Computed values

With r²SCAN, we obtain for tetragonal Pd2Cu(101) surface (I4/mmm, No. 139) (13.2 Å thick) a DOS within ~0.2 eV of EF of 1.158 states/eV per atom.
Calculations on tetragonal V3Cr(110) surface (P4/mmm, No. 123) (6.2 Å thick) with HSE06 yield a DOS within ~0.2 eV of EF of 0.984 states/eV per atom.
With vdW-DF2, we obtain for rhombohedral Ge4C (R-3m, No. 166) a DOS within ~0.2 eV of EF of 0.067 states/eV per atom.
With MS1, we obtain for tetragonal TiNiAl2(110) surface (P4/mmm, No. 123) (8.0 Å thick) a DOS within ~0.2 eV of EF of 0.677 states/eV per atom.
With r²SCAN, we obtain for the (100) surface of MoCoP (Pnma) (11.5 Å film) a DOS within ~0.2 eV of EF of 0.790 states/eV per atom.
Calculations on the (110) surface of Ti4CoAg (P4/mmm) (8.3 Å film) with PBEsol yield a DOS within ~0.2 eV of EF of 1.083 states/eV per atom, a spin polarisation in the vicinity of the Fermi level of 17.43 % and a maximum spin magnetic moment on a single atom of 0.756 Bohr magnetons.
With r²SCAN, we obtain for the (101) surface of RhPd4Zn5 (P4/mmm) (8.9 Å film) a DOS within ~0.2 eV of EF of 0.335 states/eV per atom.
With HSE06, we obtain for tetragonal WPt4 (I4/m, No. 87) a DOS within ~0.2 eV of EF of 0.590 states/eV per atom.
With LDA, we obtain for the (10-10) surface of Ni2Cu7 (P-31m) (7.5 Å film) a DOS within ~0.2 eV of EF of 0.638 states/eV per atom.
Calculations on tetragonal Zr4NiZn3 (P4/mmm, No. 123) with HISS yield a DOS within ~0.2 eV of EF of 0.657 states/eV per atom.
Calculations on tetragonal PdIn4(101) surface (P4/nbm, No. 125) (6.4 Å thick) with PBEsol yield a DOS within ~0.2 eV of EF of 0.472 states/eV per atom.
With vdW-DF-cx, we obtain for the (110) surface of TaCo4Al5 (P4/mmm) (4.0 Å film) a DOS within ~0.2 eV of EF of 1.088 states/eV per atom.